First-principles data

Task: estimate the r²SCAN+rVV10 result for Be-doped wurtzite ZnO with Be on 8.33% of cation sites (fully relaxed, single Zn44Be4O48 SQS) (remark: not checked against measurements).
Answer: static dielectric tensor component ε_11 = ε_22 at constant strain (3 ∥ c) 8.62 and static dielectric tensor component ε_33 at fixed strain 9.44

Q: What does GGA-PBEsol give for wurtzite GaN with Zn on 6.25% of the cation sites and compensating vacancies on 2.08% of the N sites (stress-free, one quasi-random Ga45Zn3N47 cell) (remark: not checked against measurements)?
A: The static dielectric tensor component ε_11 = ε_22 at constant strain (3 ∥ c) is 10.47 and the static dielectric tensor component ε_33 at fixed strain is 11.39.

Q: What does r²SCAN give for Ga-doped wurtzite Al0.67Sc0.33N with Ga on 16.7% of cation sites ((0001) growth plane, -1% biaxial strain, disorder represented by a single quasi-random Al24Sc16Ga8N48 supercell) (remark: not checked against measurements)?
A: The static dielectric tensor component ε_11 = ε_22 at constant strain (3 ∥ c) is 9.65 and the static dielectric tensor component ε_33 at fixed strain is 12.33.

Task: estimate the r²SCAN+rVV10 result for wurtzite GaN with Sc on 41.7% of the cation sites ((0001) film at +1% biaxial strain, one quasi-random Ga28Sc20N48 cell) (remark: not checked against measurements).
Answer: static dielectric tensor component ε_11 = ε_22 at constant strain (3 ∥ c) 11.06 and static dielectric tensor component ε_33 at fixed strain 14.74

Q: What does r²SCAN+rVV10 give for wurtzite Zn0.67Mg0.33O with titanium substituted on 2.08% of cation sites and a compensating cation-vacancy concentration of 2.08% of cation sites (fully relaxed, single Zn30Mg16TiO48 SQS) (remark: not checked against measurements)?
A: The static dielectric tensor component ε_11 = ε_22 at constant strain (3 ∥ c) is 7.44 and the static dielectric tensor component ε_33 at fixed strain is 8.76.

Task: estimate the r²SCAN result for Gd-doped wurtzite GaN with Gd on 33.3% of cation sites ((0001) growth plane, -3% biaxial strain, disorder represented by a single quasi-random Ga32Gd16N48 supercell) (remark: not checked against measurements).
Answer: static dielectric tensor component ε_11 = ε_22 at constant strain (3 ∥ c) 12.11 and static dielectric tensor component ε_33 at fixed strain 13.72

Task: estimate the LDA result for wurtzite-type AlN ((0001) thin film under +2% biaxial strain) (remark: not checked against measurements).
Answer: static dielectric tensor component ε_11 = ε_22 at constant strain (3 ∥ c) 8.40 and static dielectric tensor component ε_33 at fixed strain 9.99

Q: What does r²SCAN+rVV10 give for wurtzite Al0.75Sc0.25N with hafnium substituted on 12.5% of cation sites and a compensating cation-vacancy concentration of 4.17% of cation sites (fully relaxed, single Al28Sc12Hf6N48 SQS)?
A: The static dielectric tensor component ε_11 = ε_22 at constant strain (3 ∥ c) is 9.92 and the static dielectric tensor component ε_33 at fixed strain is 17.15.

Q: What does GGA-PBEsol give for wurtzite AlN with Ti on 2.08% of the cation sites and C on 2.08% of the anion sites (fully relaxed, single Al47TiCN47 SQS)?
A: The static dielectric tensor component ε_11 = ε_22 at constant strain (3 ∥ c) is 8.44 and the static dielectric tensor component ε_33 at fixed strain is 10.28.

Q: What does r²SCAN+rVV10 give for Mg-Zr co-doped wurtzite GaN with 8.33% Mg and 8.33% Zr on the cation sites (fully relaxed, single Ga40Mg4Zr4N48 SQS) (remark: not checked against measurements)?
A: The static dielectric tensor component ε_11 = ε_22 at constant strain (3 ∥ c) is 10.15 and the static dielectric tensor component ε_33 at fixed strain is 12.31.

Q: What does GGA-PBEsol give for wurtzite GaN with Sc on 16.7% of the cation sites ((0001) film at 0% biaxial strain, one quasi-random Ga40Sc8N48 cell) (remark: not checked against measurements)?
A: The static dielectric tensor component ε_11 = ε_22 at constant strain (3 ∥ c) is 10.70 and the static dielectric tensor component ε_33 at fixed strain is 12.37.

Task: estimate the r²SCAN+rVV10 result for wurtzite AlN with Li on 8.33% of the cation sites and P on 8.33% of the cation sites (stress-free, one quasi-random Al40Li4P4N48 cell).
Answer: static dielectric tensor component ε_11 = ε_22 at constant strain (3 ∥ c) 8.75 and static dielectric tensor component ε_33 at fixed strain 11.34